DFT results

With r²SCAN+D3(BJ)-ATM+SOC, we obtain for RbAg2RhF6 [R-3] ((11-20) in-plane biaxial strain of +1.6%) an atomic volume of 16.5 Å^3/atom.